First-principles data

Hf2Nb2Cu (I4/mmm) by r2SCAN -> density of states within about 0.2 eV of the Fermi energy 0.910 states/eV per atom, ħω_p (directional average) 4.843 eV, in-plane Drude plasma frequency 5.478 eV, c-axis unscreened plasma energy 3.217 eV, orientation-averaged ρλ product 9.686 10⁻¹⁶ Ω m², basal-plane ρλ 7.639 10⁻¹⁶ Ω m²
TiTaNb2C2 (P3m1) by mBEEF -> density of states within about 0.2 eV of the Fermi energy 0.629 states/eV per atom
C40 titanium disilicide by TM -> density of states within about 0.2 eV of the Fermi energy 0.399 states/eV per atom
monoclinic AgAl2O3I (Cm, no. 8) by OFR2 -> density of states within about 0.2 eV of the Fermi energy 0.056 states/eV per atom
MgAgO2 (Cmmm) by HSE06 -> density of states within about 0.2 eV of the Fermi energy 0.158 states/eV per atom
cubic TiAuZnAl (F-43m, no. 216) by HSE03+SOC -> density of states within about 0.2 eV of the Fermi energy 0.505 states/eV per atom, mean carrier speed at the Fermi energy 3.729 10⁵ m/s
orthorhombic MoCu3 (Pmmn, no. 59), in the MoNi3 lattice by HSE06 -> density of states within about 0.2 eV of the Fermi energy 0.454 states/eV per atom
orthorhombic Mg2GaSi (Amm2, no. 38), under uniaxial strain of -2.25% in the [100] direction by PBEsol -> density of states within about 0.2 eV of the Fermi energy 0.231 states/eV per atom, mean carrier speed at the Fermi energy 8.213 10⁵ m/s, energy difference ΔE with respect to the unstrained lattice 3.677 meV/atom, uniaxial stress σ (positive in tension) -2.815 GPa